Calculated properties

gas-phase reaction Ag(NMe2) → AgH + MeN=CH2
functional: ωB97M(2)//PBE0-D3(BJ)
remark: not checked against measurements
reaction enthalpy at 298 K: 36.2 kJ/mol

perovskite SrTiO3 with 1 Mg for Ti and 2 La for Sr in 8 formula units, lowest arrangement found, stress-free, space group P1
functional: r²SCAN+rVV10
remark: not checked against measurements
effective coordination number of La: 10.5
largest displacement of La from its ideal site: 0.14 Å
mean bond length of Ti: 1.948 Å
shortest bond of Ti: 1.863 Å
effective coordination number of Ti: 5.9
largest displacement of Ti from its ideal site: 0.07 Å

gas-phase dissociative electron attachment e⁻ + ZnMe(NCO) → ZnMe + NCO⁻
functional: PBE0-D3(BJ)//ωB97X-D3(BJ)
remark: not checked against measurements
thermochemical threshold energy at 0 K: 1.11 eV

gas-phase reaction Ta(NH2)5 → Ta(NH2)4 + NH2
functional: a collision-limit estimate on r²SCAN-D4//PBE0-D3(BJ)
remark: not checked against measurements
log10 of an upper bound on the high-pressure rate constant in s⁻¹ (200 °C): -19.3
log10 of an upper bound on the high-pressure rate constant in s⁻¹ (300 °C): -12.8
log10 of an upper bound on the high-pressure rate constant in s⁻¹ (400 °C): -8.2

Si(111):H with one H on every atop site, band of the antisymmetric deformation of CH3 bonded to N (mixed with the umbrella of CH3 bonded to N; the lower in wavenumber of 2 such; 3 modes per cell) at the reacting site after the step Si-H* + Hf(NEtMe)4 → Si-Hf(NEtMe)3* + HNEtMe, 1.2 nm² supercell
functional: GGA-PBEsol
remark: the product may have lower forms
harmonic wavenumber (intensity-weighted mean): 1367 cm-1

am-InGaZnO4, O atom (bonded to 2 In, 1 Ga and 1 Zn; to 3 In, 1 Ga and 1 Zn without the defect; 2.33 Å from the defect) at an O vacancy (charge +2; the missing O was bonded to 3 In and 1 Ga; nearest metals Ga at 2.1 Å, In at 2.3 Å, In at 2.4 Å, In at 2.5 Å and Zn at 3.1 Å)
functional: r2SCAN meta-GGA
remark: not checked against measurements; a learned potential made the glass; includes a lasting rearrangement of the glass; without the cell's charged background, about 0.2 eV higher per unit of positive charge; with the core hole its sign may differ
initial-state O 1s binding-energy shift (relative to its element's mean in the defect-free film): 0.31 eV
initial-state O 1s binding-energy shift (relative to the same atom without the defect): 0.22 eV

interstitial H in amorphous Ga2O3, mean over samples, Fermi level at the conduction band minimum, against ½H2
functional: HSE06 (relaxed in HSE06)
remark: a learned potential made the glass; not checked against measurements
formation energy at the most stable site (charge +1): -0.16 eV
formation energy at the most stable site (charge -1, counting only the hydride at -1): 0.10 eV

gas-phase reaction Al(CH3CH(CH3)O)I2 → AlHI2 + CH3C(CH3)O
functional: r²SCAN+rVV10//PBE0-D3(BJ)
remark: the same calculation in ωB97M-V missed its lab check on main-group barriers; the saddle lies below the separated products
activation enthalpy at 298 K (one step): 103.7 kJ/mol

tetragonal AlIr5Mg2B2 (space group #127), geometry optimized at the r²SCAN level
functional: r²SCAN + SOC + Boltzmann transport with a constant mean free path
remark: the same calculation in r2SCAN missed its lab check; so anisotropic that a polycrystal's value can lie far from the mean
apparent carrier density from the size of the mean Hall coefficient at 295 K: 2.31 ×10²² cm⁻³
Hall mobility at 295 K per nm of mean free path: 1.49 cm²/(V s)

neutral La atom interacting with a neutral W atom in vacuum, lowest-lying electronic state obtained
functional: scalar-relativistic r²SCAN
energy of the next electron configuration found above the lowest (0.4 Å apart): 0.82 eV
energy of the next electron configuration found above the lowest (0.6 Å apart): 0.07 eV
energy of the next electron configuration found above the lowest (0.7 Å apart): 0.83 eV
energy of the next electron configuration found above the lowest (0.8 Å apart): 0.69 eV
energy of the next electron configuration found above the lowest (0.9 Å apart): 0.99 eV
energy of the next electron configuration found above the lowest (1.2 Å apart): 0.45 eV

free-standing (100)-oriented film of polar orthorhombic HfO2 (Pmn21, 7 cation layers thick), indices in the a, b, c = 3.4, 5.1, 3.8 Å setting, adsorbate-free
functional: HSE06 on r²SCAN+rVV10 geometries
remark: not checked against measurements; it may have no barrier to the lower form; only metastable; the k-mesh can miss a band edge
ionisation energy (mean of both faces): 6.24 eV
electron affinity (mean of both faces): 1.71 eV
theoretical band gap (counting any surface states): 4.52 eV

bare TiN(100), isopropoxodimethylaluminium adsorbed, 1.16 nm² cell, gas at 10 Pa
functional: transition-state theory on r²SCAN+rVV10
remark: not checked against measurements
log10 of the equilibrium fractional coverage by the intact molecule, ignoring reactions (250 °C): 0.0

B-site Sb substitutional in a freestanding hexagonal BN sheet
functional: rev-vdW-DF2
remark: the conduction band edge is a weakly bound state; such values missed their lab check
transition level below conduction band (0/-1): -0.24 eV

zinc-blende ZnS(110), with one H2S for each top Zn, a third of them split into SH and H, band of the S-H stretch of SH2 bonded to Zn (the 3rd highest in wavenumber of 6 such; one mode per cell), 1.2 nm² cell
functional: GGA-PBEsol
harmonic wavenumber: 2136 cm-1

B3-type Al0.75Sc0.25N with Ga at 33.3% cation-site occupancy, zero stress, one Al20Ga16Sc12N48 special quasirandom structure (SQS)
functional: HSE06 on r²SCAN+rVV10 geometries
remark: not checked against measurements
highest filled level relative to the wurtzite phase's (aligned at the anions): -0.19 eV
lowest empty level relative to the wurtzite phase's (aligned at the anions): -0.43 eV

orthorhombic Pca2_1 HfO2 with Gd and Si on 6.25% and 3.12% of the cation sites and compensating V_O on 1.56% of the O sites, no applied stress, Hf29Gd2SiO63 quasirandom supercell (one configuration), homogeneous reversal via polar-spacer layer interchange
functional: r2SCAN meta-GGA
remark: not checked against measurements; includes an atom's hop to another site; another path to the same state is lower
switching barrier: 70.9 meV per formula unit

SiO2 on (001)-oriented Si0.75Ge0.25 strained to match the silicon lattice, O dangling bond (backed by one Si) (charge -1; 5.5 Å into the amorphous SiO2 from the interface; nearest its centre are O at 0.0 Å, Si at 1.5 Å and O at 2.7 Å) in a stack
functional: PBEsol on HSE06 geometries
remark: atoms' shifts narrowly missed their lab check; one small model of the interface; the alloy is an ordered stand-in
initial-state Si 2p binding-energy shift caused by the defect (one atom 3.8 Å from the defect's centre): -0.83 eV
initial-state O 1s binding-energy shift caused by the defect (one atom 3.9 Å from the defect's centre): -0.77 eV
initial-state O 1s binding-energy shift caused by the defect (one atom 4.0 Å from the defect's centre): -0.66 eV
initial-state O 1s binding-energy shift caused by the defect (one atom 4.2 Å from the defect's centre): -0.57 eV

gas-phase dissociation ZnH(hmds)⁻ → Zn(hmds)⁻ + H, hmds: bis(trimethylsilyl)amido
functional: ωB97M-V//ωB97X-D3(BJ)
remark: not checked against measurements; the ion is at best metastable
dissociation energy at 0 K: 1.67 eV

gas-phase dissociative ionization e⁻ + SiF2(OMe) → SiF(OMe)⁺ + F + 2 e⁻
functional: PBE0-D3(BJ)//ωB97X-D3(BJ)
remark: not checked against measurements
thermochemical threshold energy at 0 K: 13.87 eV

Ge(110) with adsorbed H covering the rest of the surface, band of the bend of GeH bonded to three Ge (4 modes per cell) at the reacting site before the step GeH3* → GeH* + H2(g) (at two bonded surface atoms (Ge-GeH3 and Ge-H)), 1.4 nm² supercell
functional: r²SCAN+rVV10
remark: not checked against measurements; this method's intensities are noisy on Si and Ge, and weak ones by twofold or more
infrared intensity (per cell, field normal to the surface): 2.9 km/mol

gas-phase dissociation TeCl(NEtMe) → TeCl + NEtMe
functional: ωB97M-V//ωB97X-D3(BJ)
remark: not checked against measurements
bond dissociation energy at 0 K: 1.90 eV

the gas-phase dissociation iPrCpH⁺ → C5H5 (SMILES [C]1=CC=CC1) + iPr⁺, parent molecule: 1-isopropylcyclopentadiene
functional: ωB97M-V//ωB97X-D3(BJ)
remark: not checked against measurements
dissociation energy at 0 K: 3.95 eV

amorphous indium zinc oxide (In:Zn = 1:3 in atomic ratio) with interstitial hydrogen, structure 1, 153 atoms per cell
functional: r2SCAN meta-GGA
remark: a learned potential made the glass; not checked against measurements; the RPA puts such levels lower in energy; the trap may ionise in a larger cell
transition level below conduction band (+1/-1, between each charge's most stable site): -0.73 eV

interstitial H in a non-crystalline In-Ga-Zn mixed oxide (In:Ga:Zn = 3:1:1 by moles of metal), In-bound H in charge state -1, bond length 1.79 Å, min. H···O separation 2.86 Å
functional: r2SCAN meta-GGA
remark: a learned potential made the glass; this method's wavenumbers just missed their lab check
highest harmonic wavenumber of H: 1532 cm-1
Bader charge of H: -0.42 e

hexagonal Ni3SrGe2 (space group #194), single-crystalline, specularity parameter p = 0, average over crystal orientations
functional: RPBE + a Boltzmann size-effect model
remark: not checked against measurements; its bulk resistivity comes from a calculation that missed its lab check
square-wire resistivity at 295 K (5 nm wide): 178 μΩ cm
square-wire resistivity at 295 K (10 nm wide): 121 μΩ cm
square-wire resistivity at 295 K (20 nm wide): 92.0 μΩ cm
square-wire resistivity at 295 K (50 nm wide): 75.2 μΩ cm

amorphous TiO2 with 4.1 OH per nm², tetrakis(dimethylamido)titanium adsorbed on a full inhibitor layer of aniline (bound by aniline + OH* → C6H6N* + H2O; 2.7 per nm²), less one molecule per cell,, 1.46 nm² cell
functional: transition-state theory on rev-vdW-DF2//r²SCAN+rVV10
remark: not checked against measurements; one patch of a glass that a learned potential made; with estimated vibrations
Arrhenius activation energy of molecular desorption (250 °C): 1.20 eV
log10 of the rate constant of molecular desorption in s⁻¹ (150 °C): 7.0
log10 of the rate constant of molecular desorption in s⁻¹ (250 °C): 9.8
log10 of the rate constant of molecular desorption in s⁻¹ (350 °C): 11.6

single Mo vacancy at the bcc-Mo(321) surface, bulk-truncated surface, enlarged supercell with 144 sites
functional: GGA-PBEsol
remark: not checked against measurements
formation energy (against the bulk): 0.48 eV

diffusion of the Co self-interstitial in bulk B20 CoSi
functional: RPBE+D4
remark: the same calculation in r2SCAN missed its lab check; not relaxed in its magnetic state
migration barrier: 1.32 eV

the aqueous equilibrium [In(H2O)6]³⁺ + CO3²⁻ ⇌ [In(HCO3)(OH)(H2O)4]⁺ + H2O, ligand, in any protonation state: carbonate
functional: ωB97M-V/SMD//B3LYP-D4 with 12 explicit outer waters
remark: this method missed its lab check; the method's mean absolute error on like measurements is 1.8 log units
log10 of the binding constant at 25 °C: 12.1
standard Gibbs energy of reaction at 25 °C: -69.3 kJ/mol

non-crystalline SiO2 carrying 4.1 Si-CH3 terminations per nm² of surface, surface C atom (bonded to 3 H, and to F of the adsorbate; 1.4 Å below the adsorbate-free surface's top heavy atom) beside reacted XeF2 (split into Xe (with no bond to the surface), CH3F (with CH3 from the slab, with no bond to the surface) and F (on Si)), 0.69 nm⁻² coverage
functional: r²SCAN on r²SCAN+rVV10 geometries
remark: one small patch, and a learned potential made the glass; other products may be lower
Bader charge of C (ground state): 0.51 e
Bader charge of C (with the core hole, counting its charge): -0.46 e

gaseous Y(vinyl)Cl2⁻, doublet, anion of: dichloro(vinyl)yttrium
functional: ωB97X-D3(BJ)
Y-C distance (center to ligand): 2.326 Å
Y-Cl distance (center to ligand): 2.526 Å
smallest C-Y-Cl angle: 112 degrees
largest C-Y-Cl angle: 113 degrees
Cl-Y-Cl angle: 113 degrees

CH2CCHCCH adsorbed at the (011) face of PtSi with Si termination (axis convention b < a < c)
functional: rev-vdW-DF2
remark: this method missed its lab check
adsorption energy (negative if bound): -3.32 eV
formation energy (against CH4(g) and H2(g)): 6.05 eV